Within revTPSS, Bi₂RuAlO₆ (P4/mmm) (remark: doubtful) is found to have a density of states within about 0.2 eV of the Fermi level of 0.265 states/eV per atom.